{"formula": "amorphous SiO₂ with 4.1×10¹⁴ OH/cm²", "case": "reaction O-H* + Ru(EtCp)2 → O-Ru(EtCp)* + EtCpH (Ru(EtCp)2 = bis(ethylcyclopentadienyl)ruthenium) at a full inhibitor layer of methanesulfonic acid (bound by MeSO3H + OH* → CH3SO3* + H2O; 3.4 per nm²), less one molecule per cell,, 1.45 nm² cell, gas at 10 Pa", "xc": "transition-state theory on HSE06-D3(BJ)//r2SCAN+rVV10", "remark": "not checked against measurements; from a constrained structure, not a true saddle; one patch of a glass that a learned potential made; the slab has a lower form; with estimated vibrations", "log10 of the net rate per site in s⁻¹, ignoring competing reactions (150 °C)": -30.3, "log10 of the net rate per site in s⁻¹, ignoring competing reactions (250 °C)": -25.1, "log10 of the net rate per site in s⁻¹, ignoring competing reactions (350 °C)": -21.6}